α-cristobalite SiO2(101) with 4.9 single silanols per nm², band of the Si-O stretch of OH bonded to Si (mixed with the bend of OH bonded to Si; motion of the slab's own bonds; the lower in wavenumber of 2 such; one mode per cell) at the reacting site after the step O-HfCl3* + H2O2 → O-HfCl2(OOH)* + HCl (earlier: HfCl4 binds at O-H and loses Cl as HCl), 1.6 nm² cell by PBEsol (remark: not checked against measurements; the product may have lower forms) -> surface-normal component of the infrared intensity per cell 41 km/mol
halite-structure MgO with 2 B on the Mg sublattice and 2 N on the O sublattice, 16 formula units per cell, lowest arrangement found, stress-free, space group Cc, pseudocubic axes a ≤ b ≤ c by r²SCAN+rVV10 (remark: this method missed its lab check; the rock-salt cell is probably only metastable) -> frequency of the soft mode polarized along a 370 cm^-1, soft-mode wavenumber along b 418 cm^-1, soft-mode frequency along the c axis 187 cm^-1, soft-mode dielectric strength normalised to the sum over all polar phonons (E ∥ a) 0.11, fraction of the b-axis ionic permittivity due to the soft mode 0.19, soft-mode fraction of the ionic dielectric tensor component ε_ion,cc 0.20
CCCHC(O)CO(a) → CCCHC(C)O(a) + O(a) on the Rh(100) facet by optB88-vdW//rev-vdW-DF2 (remark: the same calculation in rev-vdW-DF2 missed its lab check) -> energy barrier for the surface reaction from the adsorbed initial state 1.10 eV
gas-phase conversion of W(CH3)6 to W(CH3O)(CH3)5 via protonolysis by CH3OH with release of CH4 by PW6B95-D3(BJ)//ωB97X-D3(BJ) (remark: the same calculation in ωB97M-V missed its lab check on transition metals' reaction enthalpies) -> molar reaction enthalpy ΔrH at T = 298 K -159.3 kJ/mol
monoclinic HfO2 in P21/c, Si on Hf's site next to a vacancy of O, on the O site with 3 Hf neighbours at a mean 2.08 Å, net spin 0 μB at charge -2 and 1 μB at charge -3, in a metastable form at charge -2 by r²SCAN (remark: it has rearranged away from the named sites; one charge is never the lowest (negative U); such barriers missed their lab check, and real ones can be far lower) -> electron capture barrier Eb (classical, CCD, initial charge state q = -2) 0.24 eV
bare Si(100), with buckled dimers (p(2×2)), surface Si atom (bonded to 3 Si, and to N of the adsorbate; 0.3 Å below the adsorbate-free surface's top heavy atom) beside intact adsorbed SiH2(NHtBu)2, coverage 0.42 per nm² by HSE06 ΔSCF on r²SCAN+rVV10 geometries (remark: its lab check passed, but had no case like this; at best metastable, as a reacted form is lower) -> EB(Si 2p3/2) (adsorbate-free surface E_vac = 0, calibrated to one experimental line) 105.06 eV, Si 2p3/2 relative binding energy (substrate line set to zero) 0.77 eV
β-Si3N4(0001) with 6.0 NH2 and 6.0 NH per nm², band of the Hf-N stretch of N bonded to two C and Hf (mixed with the rock of CH3 bonded to N; one mode per cell) at the reacting site before the step N-Hf(NH2)(NMe2)2* + NH3 → N-Hf(NH2)2(NMe2)* + HNMe2 (earlier: Hf(NMe2)4 binds at N-H and loses NMe2 as HNMe2, then NH3 replaces the grafted group's NMe2 with NH2, releasing HNMe2), 1.5 nm² cell by r²SCAN+rVV10 -> mean length of the bonds involved in the stretch 2.057 angstrom, Cartesian harmonic force constant k coupling the two atoms along their bond 15.5 eV/Å², weight of the assigned motion in the band 35 %
dangling bond on an O atom bonded to two Hf, near the interface between amorphous HfO2 and 1L MoS2, 1.4 Å into the amorphous HfO2 from interface 2, total charge 0, reaction: O-H + H′2 → O-H′ + HH′ by HISS (remark: one path at one site in one model; not checked against measurements) -> E(initial) w.r.t. isolated passivated site (q = 0) + gas-phase H2 0.26 eV, E(TS) w.r.t. isolated passivated site (q = 0) + gas-phase H2 1.67 eV, ΔE of the final state (reference: passivated site alone at q = 0 and free H2) 0.24 eV
clean Ni(111) single-crystal surface, ordered monolayer of the amine C10H6F17N (R-NH2 → RNH2*, R = 1H,1H,2H,2H-perfluorodecyl), 3.21 molecules/nm², 1 per cell by BEEF-vdW on rev-vdW-DF2 geometries (remark: not checked against measurements; uncertain by about 0.2 μB) -> Δμ_spin of the ferromagnetic slab (coated − uncoated) -0.2 μB per molecule
a P vacancy near the interface of Al2O3 on In-terminated InP(001), 2.0 Å into the InP from interface 1, the upper cation-terminated (001) face of InP against Al2O3, at a site bonded to 4 In, Fermi level at the VBM of InP, against black P by r²SCAN (remark: one site in one model; includes a wider rearrangement of the stack; not checked against measurements) -> formation energy for a defect charge of +1 1.02 eV
C on O's site with added H near the interface of amorphous HfO2 on amorphous In3GaZn2O8, 0.5 Å into the amorphous In3GaZn2O8 from interface 1 by TASK (remark: one site in one model; a metastable level in HSE06; the glass itself may hold the carrier; the same calculation in HSE06 missed its lab check) -> Fermi level above the amorphous In3GaZn2O8 VBM at which charge states +2 and +1 have equal formation energy 1.26 eV, Fermi level above the amorphous In3GaZn2O8 VBM at which charge states +1 and 0 have equal formation energy 1.19 eV, Fermi level above the amorphous In3GaZn2O8 VBM at which charge states 0 and -1 have equal formation energy 1.14 eV
the reaction Pt(cyclo[CCHCHCHCH])* → Pt* + cyclo[CCHCHCHCH]* on Pt(111) by harmonic transition-state theory on RPBE//rev-vdW-DF2 (remark: the saddle has no imaginary mode on a rigid slab) -> log₁₀(k_−1/s⁻¹), reverse step, per site with θ = 1 for each reacting adsorbate, T = 300 °C 11.5
a-InGaZnO (In:Ga:Zn = 2:3:1), 102 O atoms, undefected host, quenched structure no. 5 by LAK on r²SCAN geometries (remark: such values missed their lab check; a learned potential made the glass) -> avg. ¹⁷O QCC magnitude (C_Q, all sites) 3.71 MHz, average absolute nuclear quadrupole coupling constant (C_Q) of ¹⁷O for the 59 sites with 3-fold metal coordination 4.55 MHz, average absolute nuclear quadrupole coupling constant (C_Q) of ¹⁷O for the 41 sites with 4-fold metal coordination 2.44 MHz
fcc Cu Σ17(410)[001] STGB with a solute Ta atom, 1 solute atom per 0.79 nm² by PBEsol (remark: the same calculation in r2SCAN missed its lab check) -> solute segregation energy to the lowest-energy site from a substitutional site in bulk Cu (negative if bound) -1.09 eV
the reaction H2O* → OH* + H* on Ru(0001) precovered with 1.3 hfac per nm², 1.59 nm² cell, hfac: hexafluoroacetylacetonate by rev-vdW-DF2 (remark: this method missed its lab check on clean surfaces' barriers; the barrier may be too high, as the path starts above the reactants' lowest state) -> energy barrier for the surface reaction from the adsorbed initial state 1.36 eV, reverse reaction barrier with respect to separately adsorbed products 1.43 eV
InGaZnO4 (R3m) with [W_Zn] = 4.9×10²⁰ cm⁻³ (4% of all Zn sites), layered crystal, Ga and Zn never sharing a layer, neutral dopant supercell, cell not relaxed after doping (undoped r2SCAN lattice), 3m site, no spin-orbit by r²SCAN (remark: the same calculation in HSE06 missed its lab check) -> optical effective mass for E ∥ c (pure host, rigid bands, equal electron count) 0.424 m0, rigid-band optical mass m*_opt perpendicular to c of the undoped crystal at matched electron density 0.411 m0
reaction MoCp(CO)2(NO)* → MoCp(CO)2* + NO* on Mo(110) precovered with 6.8 O per nm², surface cell area 1.75 nm² by harmonic transition-state theory on RPBE//rev-vdW-DF2 (remark: an adsorbed state may be short-lived; only an estimate, as no saddle converged; may be too fast, as any rise to the separated fragments isn't counted) -> log10 of the rate constant of the forward reaction in s⁻¹ at 200 °C 0.9, log10 of the rate constant of the forward reaction in s⁻¹ at 300 °C 3.0, log10 of the rate constant of the forward reaction in s⁻¹ at 400 °C 4.5
zincblende gallium phosphide in F-43m, Cd_Ga–Mg_Ga, energetically preferred configuration in each charge state by DD-r²SCAN (remark: the pair may not be bound; not checked against measurements) -> (-1/-2) charge transition level above the VBM 0.55 eV, pressure coefficient of the energy separation from the VBM up to the (-1/-2) level 3 meV/GPa, pressure coefficient of EC − ε(-1/-2) -21 meV/GPa
aqueous oxidation of the Si-P bond of Si(OH)3-PH2 (a cluster model of phosphorus-doped silicon) by peracetic acid, extra explicit H2O: 3, etchant: 1 mol/L, reaction type: multistep oxidation by r²SCAN-D4/SMD//B3LYP-D4 (remark: this method missed its lab check; B3LYP-D4 and ωB97M-V disagree, so the saddle may be misplaced) -> Gibbs energy of activation at 25 °C taken as the largest increase from the reactants or any preceding minimum 40.0 kJ/mol, log10 of the per-bond transition state theory rate in s⁻¹ at 25 °C in 1 M etchant 5.8
InMe3 adsorbed on Ge(111), with one Cl on each top Ge atom, undissociated, 0.80 molecules/nm² by RPBE-D3//r²SCAN+rVV10 (remark: not checked against measurements) -> adsorption energy, defined as E(adsorbate/surface) − E(surface) − E(free adsorbate) -0.41 eV
CF2CCHCCF* → CCCHCCF2* + F* on Al/Cu-terminated θ-CuAl2(101) by rev-vdW-DF2 (remark: not checked against measurements) -> reaction energy relative to isolated adsorbed species, without coadsorbate interactions -1.81 eV
In-O bond breaking by H3PO4(aq) in In2O3 modeled as an InCl2(H2O)-OIn(OH)2(H2O) cluster, 3 extra explicit H2O, [etchant] = 1 M, incoming ligand coordinates to the metal first by ωB97M-V/C-PCM//B3LYP-D4 (remark: this method missed its lab check; the change with temperature is unreliable; the metal has fewer neighbors than in many solids, so may react far more easily than its film; the metal may hold too few waters; ωB97M-V's barriers on metals are below measured ones; forms with a further bridge, which can be much lower, were left out) -> log10 of the per-bond transition state theory rate in s⁻¹ at 80 °C in 1 M etchant 6.4, log10 of the per-bond transition state theory rate in s⁻¹ at 160 °C in 1 M etchant 7.5
third transition state in the aqueous cleavage of the Si-N bond of SiF2-NH in the ring SiF2NH(SiH2NH)3 (a cluster model of silicon nitride) by water (helped by H3PO4), 3 further explicit waters, etchant at 1 mol/L, associative path; at this point: Si-O forms by ωB97M-V/SMD//B3LYP-D4 -> Si(central)–N(leaving) Wiberg index 0.52, partial charge on the central Si from IAO population analysis 1.89 e, leaving-nitrogen IAO charge -0.95 e, Wiberg bond order (WBO) of the forming silicon–oxygen bond 0.08
wurtzite aluminum nitride, Li_Al–v_N, net charge -2, electron spin 1/2, roughly Cs local symmetry by r²SCAN on HSE06 geometries -> total net spin on aluminum atoms 0.70 electrons, total net spin on lithium atoms 0.01 electrons, total net spin on nitrogen atoms 0.28 electrons
TiB2 in P6/mmm, dissolved Ir, rich limits set by the pure elements or spontaneous vacancies, ignoring other compounds by optB86b-vdW on r²SCAN geometries (remark: not checked against measurements; may not be converged with the cell's size; this route is in doubt) -> Q_int (equilibrium, Ti-rich, from the most stable site) 6.90 eV, Q_int (equilibrium, B-rich, from the most stable site) 9.80 eV
gas-phase dissociation Ti(C5Me5)H3 → Ti(C5Me5)H2 + H by r²SCAN-D4//ωB97X-D3(BJ) (remark: not checked against measurements) -> bond dissociation energy (BDE) at 0 K 2.56 eV
Si28B6P4O75 glass (a borophosphosilicate with Si, B and P in the atomic proportions 14:3:2), reaction Si-O + HBr → Si-Br + H-O of one molecule with one Si-O bond, attack on the Si of one SiO4 unit, at a 1.6 Å bond selected for a low-lying product, leaving O attached to 1 B and 1 Si at an angle of 140° by r²SCAN+rVV10 (remark: the glass is a bond-switching model; rough, as the saddle's unstable mode wasn't resolved) -> zero-point correction to ETS, with the free gas and the empty glass as reference 0.12 eV
WCl5 adsorbate on a clean In0.5Ga0.5As(110) substrate, undissociated, 0.69 molecules/nm² by r²SCAN+rVV10 (remark: the gap nearly closes, so it's sensitive to the cell and method; the alloy is an ordered stand-in) -> net charge of the adsorbed species by Bader partitioning -0.51 e, ΔE_vac on adsorption 0.38 eV, adsorbate spin magnetic moment from Hirshfeld partitioning (absolute value) 1.03 Bohr magnetons
the gas-phase ligand exchange Ni(CH2CHCH2)2 + SiH3N(CH3)2 → Ni(CH2CHCH2)(N(CH3)2) + SiH3CH2CHCH2 by ωB97X-D3(BJ) -> interatomic distance R(Si-C) of the newly created bond in the second product 1.88 angstrom, BO_Mayer(Si–C) of the new bond in product 2 1.03, Hirshfeld charge at the Si center of the second product 0.31 e
adsorbed SiCl4 on the silicon-terminated (10-12) surface of NbSi2 already bearing 6.5 CH3 per square nanometer, surface cell area 1.53 nm² by RPBE//rev-vdW-DF2 (remark: the same calculation in rev-vdW-DF2 missed its lab check on clean surfaces; the surface itself rearranges; may include a further rebuilding of the surface) -> energy of adsorption (negative = exothermic) 0.21 eV, adsorption energy difference from the bare surface (positive if weaker) -0.01 eV
product complex of the gas-phase ligand exchange Pt(CH3)2(cod) + Al(N(CH3)2)3 → Pt(N(CH3)2)(CH3)(cod) + Al(N(CH3)2)2(CH3), singlet; cod: 1,5-cyclooctadiene by ωB97X-D3(BJ) -> separation of the aluminum and carbon atoms between which the reaction forms a bond 1.98 angstrom, Al–C Mayer BO (bond made in the reaction) 1.18
EI fragmentation Co(CF3)(CO)3 + e⁻ → [CO]⁺ + Co(CF3)(CO)2 + 2e⁻ (gas phase) by PBE0-D3(BJ)//ωB97X-D3(BJ) (remark: not checked against measurements; a ground state's spin is unsure) -> 0 K thermochemical threshold energy 15.03 eV